Within DFT (r2SCAN), Mg$_{6}$V$_{4}$As$_{2}$O$_{21}$ in C2 is found to have a ρ of 3.51 g/cm^3, an E$_{hull}$ (compound itself excluded from the hull) of 9 meV/atom and a cohesive energy E$_{c}$ of 5.39 eV per atom.
Within DFT (r2SCAN), CaScRuH6 in F-43m is found to have a ρ of 3.82 g/cm^3, an E$_{hull}$ (compound itself excluded from the hull) of 72 meV/atom, a cohesive energy E$_{c}$ of 3.50 eV per atom and an electronic density of states at the Fermi level N(E$_{F}$) of 0.41 per eV per atom.